DFT results

alpha-GeTe (space group R3m), neutral Te vacancy, 32-atom cell / DFT-PBEsol / calculated highest occupied to lowest unoccupied eigenvalue gap: 0.000 eV
GaAl5Sb6 (space group Pm), neutral Al-on-Sb antisite (site 6 of 6), 24-atom cell / DFT-PBEsol / calculated highest occupied to lowest unoccupied eigenvalue gap: 0.000 eV
AlAs2In2Sb (space group P3m1, no. 156) / DFT-PBEsol / calculated highest occupied to lowest unoccupied eigenvalue gap: 0.000 eV
AsGaInP (space group Pm, no. 6), As-site Sb (site 2 of 3), 1 out of 6 / DFT-PBE / calculated highest occupied to lowest unoccupied eigenvalue gap: 0.000 eV
CdZn2S2Te (space group P3m1) / DFT-PBE / calculated highest occupied to lowest unoccupied eigenvalue gap: 0.000 eV
SiSn7 (space group P3m1, no. 156) / PBE+D3 / calculated highest occupied to lowest unoccupied eigenvalue gap: 0.000 eV
CaFCl (space group P63/mmc), neutral Ca vacancy, 24-atom cell / DFT-PBE / calculated highest occupied to lowest unoccupied eigenvalue gap: 0.000 eV
BiSb3SeTe5 (space group Cm, no. 8), neutral antisite Bi on the Sb sublattice (site 3 of 3), 30-atom host supercell / HSEsol / calculated highest occupied to lowest unoccupied eigenvalue gap: 0.179 eV